Calculated properties

With r2SCAN+rVV10, we obtain for PbTmInCl6 (space group P-31c) a ΔE_f of -1.87 eV per atom.